Simulation summary

Cs2 F6 Hg1 in No. 186
functional: HSE06
theoretical lowest direct bandgap: 2.65 eV
bandgap calculated with spin–orbit coupling (SOC): 2.56 eV

C7H8Cl2O4 in C2
functional: HSE06
theoretical lowest direct bandgap: 5.34 eV
bandgap calculated with spin–orbit coupling (SOC): 5.31 eV

RbErO2 in R-3m
functional: HSE06
remark: 4f levels left out
theoretical lowest direct bandgap: 5.35 eV

Br2 Cr1 Fe1 O2 in No. 25
functional: HSE06
theoretical lowest direct bandgap: 2.28 eV

ordered Cs<sub>1.5</sub>Na<sub>0.5</sub>MgPb in No. 6
functional: HSE06
theoretical lowest direct bandgap: 0.54 eV
bandgap calculated with spin–orbit coupling (SOC): 0.08 eV
theoretical minimum direct band gap with spin-orbit coupling: 0.34 eV

Cd1 I8 Mn3 in No. 166
functional: r2SCAN+U+rVV10
theoretical lowest direct bandgap: 2.15 eV
bandgap calculated with spin–orbit coupling (SOC): 1.87 eV

Ba1 Br6 Na1 Sc1 in No. 163
functional: HSE06
theoretical lowest direct bandgap: 4.74 eV
bandgap calculated with spin–orbit coupling (SOC): 4.62 eV

Ag2 Cu1 Te4 V1 in No. 111
functional: GW (G0W0@r2SCAN)
theoretical lowest direct bandgap: 1.30 eV
Z<sub>VBM</sub>: 0.74
Z(CBM): 0.65
bandgap calculated with spin–orbit coupling (SOC): 1.04 eV
theoretical minimum direct band gap with spin-orbit coupling: 1.30 eV